[DFT (LDA)] Sr2N (R-3m), (11-20) surface, 7.6 Å film (remark: doubtful: it includes the strain energy of another functional's geometry): surface energy σ = 0.63 J m-2
[PET-OMAD-S (machine-learned potential)] rock salt scandium monosulfide(001) surface, d_slab = 7.7 Å: surface energy σ = 0.60 J m-2
[DFT (LDA)] rock salt germanium telluride(100) surface, d_slab = 18.0 Å (remark: doubtful: it includes the strain energy of another functional's geometry): surface energy σ = 0.27 J m-2
[SevenNet-0 (machine-learned potential)] zinc-blende AlAs (F-43m), (110) surface, 8.1 Å film: surface energy σ = 0.58 J m-2